Q: What does DFT-PBE give for lithium strontium gallium telluride (Li3SrGaTe4) (P-43m, No. 215) (remark: without LO-TO splitting)?
A: The top optical phonon is 357 cm⁻¹.

Experiment gives AuCu (phase not stated) a formation enthalpy of -4.46 kcal/mol (298.15 K).
Task: estimate the DFT-PBE result for the Au-Cu compound AuCu (Pm-3m, No. 221).
Answer: energy of formation -0.04 eV per atom

Q: What does DFT-r2SCAN give for potassium magnesium fluoride (K2MgF4) (I4/mmm, No. 139)?
A: The volume is 14.5 Å³ per atom.

Q: What does DFT-PBE give for YHg (Pm-3m)?
A: The elastic constant C44 is 35.78 GPa, the Poisson's ratio (Hill average) is 0.317, the longitudinal speed of sound in a polycrystal is 3.316 km/s, the transverse speed of sound in a polycrystal is 1.717 km/s and the elastic Debye temperature is 193.4 K.